Calculated properties

Within DD-r²SCANH, Li$_2$MgF$_4$ (space group R3m) is found to have a computed VBM–CBM gap of 13.42 eV.

Within DFT-HSE06, double perovskite Sr$_2$MgOsO$_6$ is found to have a computed VBM–CBM gap of 0.85 eV.